Computed values

[DFT-r2SCAN] LaRhSb (Pnma): mean Bader effective charge QB of La = 1.48 e, mean Bader effective charge QB of Rh = -0.97 e, mean Bader effective charge QB of Sb = -0.51 e
[r2SCAN+rVV10] monoclinic Rb2CaSnBr6 (P21/c, no. 14): mean Bader effective charge QB of Rb = 0.86 e, mean Bader effective charge QB of Ca = 1.56 e, mean Bader effective charge QB of Sn = 1.22 e, mean Bader effective charge QB of Br = -0.75 e
[DFT-r2SCAN] tetragonal HfTiRh (P4/nmm, no. 129): mean Bader effective charge QB of Ti = 0.88 e, mean Bader effective charge QB of Rh = -1.62 e
[DFT-r2SCAN] cubic NiIr5S8 (F-43m, no. 216): mean Bader effective charge QB of Ni = 0.50 e, mean Bader effective charge QB of Ir = 0.53 e, mean Bader effective charge QB of S = -0.40 e
[DFT-r2SCAN] monoclinic CsGaHP3O10 (C2, no. 5): mean Bader effective charge QB of Cs = 0.93 e, mean Bader effective charge QB of Ga = 2.16 e, mean Bader effective charge QB of H = 0.67 e, mean Bader effective charge QB of P = 3.88 e, mean Bader effective charge QB of O = -1.54 e
[r2SCAN+rVV10] monoclinic C6H4Au2Cl6N2S2 (C2/c, no. 15): mean Bader effective charge QB of Au = 0.89 e, mean Bader effective charge QB of C = 0.21 e, mean Bader effective charge QB of N = -1.23 e, mean Bader effective charge QB of H = 0.20 e, mean Bader effective charge QB of S = 0.53 e, mean Bader effective charge QB of Cl = -0.41 e
[DFT-r2SCAN] tetragonal Pd5GeSb (P4/mmm, no. 123): mean Bader effective charge QB of Pd = -0.22 e, mean Bader effective charge QB of Ge = 0.51 e, mean Bader effective charge QB of Sb = 0.57 e
[DFT-r2SCAN] antiperovskite Mn3RhN (Pm-3m): mean Bader effective charge QB of Mn = 0.91 e, mean Bader effective charge QB of Rh = -1.12 e, mean Bader effective charge QB of N = -1.62 e
[DFT-r2SCAN] orthorhombic Rh6GaAl5 (Cmmm, no. 65): mean Bader effective charge QB of Rh = -1.84 e, mean Bader effective charge QB of Ga = 0.61 e, mean Bader effective charge QB of Al = 2.09 e
[DFT-r2SCAN] monoclinic Li3Ba2NbN4 (C2/c, no. 15): mean Bader effective charge QB of Li = 0.87 e, mean Bader effective charge QB of Ba = 1.34 e, mean Bader effective charge QB of Nb = 2.16 e, mean Bader effective charge QB of N = -1.86 e
[DFT-r2SCAN] orthorhombic LaHgSi (Cmcm, no. 63): mean Bader effective charge QB of La = 1.43 e, mean Bader effective charge QB of Hg = -0.52 e, mean Bader effective charge QB of Si = -0.90 e
[DFT-r2SCAN] triclinic Fe13Ge2 (P-1, no. 2): mean Bader effective charge QB of Fe = 0.06 e, mean Bader effective charge QB of Ge = -0.41 e
[DFT-r2SCAN] α-Cu7PSe6: mean Bader effective charge QB of Cu = 0.37 e, mean Bader effective charge QB of P = 0.50 e, mean Bader effective charge QB of Se = -0.51 e
[r2SCAN+U] tetragonal CsCo2F6 (I41/amd, no. 141): mean Bader effective charge QB of Cs = 0.95 e, mean Bader effective charge QB of Co = 1.81 e, mean Bader effective charge QB of F = -0.76 e
[DFT-r2SCAN] tetragonal SrNiIrP2 (I-4m2, no. 119): mean Bader effective charge QB of Sr = 1.43 e, mean Bader effective charge QB of Ni = 0.18 e, mean Bader effective charge QB of Ir = -0.55 e, mean Bader effective charge QB of P = -0.53 e
[DFT-r2SCAN] Sc3CoSn (P63/mmc): mean Bader effective charge QB of Sc = 1.34 e, mean Bader effective charge QB of Co = -1.84 e, mean Bader effective charge QB of Sn = -2.17 e
[DFT-r2SCAN] rhombohedral NpB2C (R-3m, no. 166): mean Bader effective charge QB of Np = 1.70 e, mean Bader effective charge QB of B = 0.34 e, mean Bader effective charge QB of C = -2.37 e
[r2SCAN+rVV10] orthorhombic CsNa2Sb (Pmmn, no. 59): mean Bader effective charge QB of Cs = 0.64 e, mean Bader effective charge QB of Na = 0.76 e, mean Bader effective charge QB of Sb = -2.16 e
[DFT-r2SCAN] tetragonal CaPdCuGe2 (I-4m2, no. 119): mean Bader effective charge QB of Ca = 1.43 e, mean Bader effective charge QB of Pd = -0.67 e, mean Bader effective charge QB of Cu = -0.09 e, mean Bader effective charge QB of Ge = -0.34 e
[DFT-r2SCAN] Sc4Mg3In (R-3m): mean Bader effective charge QB of Sc = 1.08 e, mean Bader effective charge QB of Mg = -0.49 e, mean Bader effective charge QB of In = -2.84 e
[DFT-r2SCAN] orthorhombic ScRuSn (Cmcm, no. 63): mean Bader effective charge QB of Sc = 1.47 e, mean Bader effective charge QB of Ru = -1.08 e, mean Bader effective charge QB of Sn = -0.39 e
[DFT-r2SCAN] cubic HfTiMnRh (F-43m, no. 216): mean Bader effective charge QB of Hf = 1.42 e, mean Bader effective charge QB of Ti = 1.36 e, mean Bader effective charge QB of Mn = -0.81 e, mean Bader effective charge QB of Rh = -1.97 e
[r2SCAN+rVV10] monoclinic Sr3Au2Sb2 (C2/m, no. 12): mean Bader effective charge QB of Sr = 1.40 e, mean Bader effective charge QB of Au = -0.89 e, mean Bader effective charge QB of Sb = -1.22 e
[r2SCAN+rVV10] monoclinic C3H8BrNPd (P21/c, no. 14): mean Bader effective charge QB of N = -1.13 e, mean Bader effective charge QB of H = 0.20 e, mean Bader effective charge QB of Pd = 0.45 e, mean Bader effective charge QB of C = -0.12 e, mean Bader effective charge QB of Br = -0.60 e
[DFT-r2SCAN] tetragonal EuAu2AlSi (P4/nmm, no. 129): mean Bader effective charge QB of Eu = 1.43 e, mean Bader effective charge QB of Au = -1.73 e, mean Bader effective charge QB of Al = 1.66 e, mean Bader effective charge QB of Si = 0.36 e
[DFT-r2SCAN] PdAgAu6 (P4/mmm): mean Bader effective charge QB of Pd = 0.08 e, mean Bader effective charge QB of Ag = 0.31 e, mean Bader effective charge QB of Au = -0.07 e
[DFT-r2SCAN] cubic MgZrFe4 (F-43m, no. 216): mean Bader effective charge QB of Mg = 1.55 e, mean Bader effective charge QB of Zr = 1.29 e, mean Bader effective charge QB of Fe = -0.71 e
[DFT-r2SCAN] orthorhombic AgBiSF2 (Cmcm, no. 63): mean Bader effective charge QB of Ag = 0.41 e, mean Bader effective charge QB of Bi = 1.94 e, mean Bader effective charge QB of S = -0.77 e, mean Bader effective charge QB of F = -0.79 e
[DFT-r2SCAN] orthorhombic Ni2GaGe2 (Pmmn, no. 59): mean Bader effective charge QB of Ni = -0.29 e, mean Bader effective charge QB of Ga = 0.43 e, mean Bader effective charge QB of Ge = 0.08 e
[DFT-r2SCAN] rhombohedral BaMgAu4Zn2 (R-3m, no. 166): mean Bader effective charge QB of Ba = 1.31 e, mean Bader effective charge QB of Mg = 1.62 e, mean Bader effective charge QB of Au = -0.97 e, mean Bader effective charge QB of Zn = 0.46 e
[DFT-r2SCAN] tetragonal La2ScPt3Al4 (P-4m2, no. 115): mean Bader effective charge QB of La = 1.52 e, mean Bader effective charge QB of Sc = 1.37 e, mean Bader effective charge QB of Pt = -3.01 e, mean Bader effective charge QB of Al = 1.15 e
[DFT-r2SCAN] orthorhombic TiTa2Rh5 (Pbam, no. 55): mean Bader effective charge QB of Ti = 1.53 e, mean Bader effective charge QB of Ta = 1.49 e, mean Bader effective charge QB of Rh = -0.90 e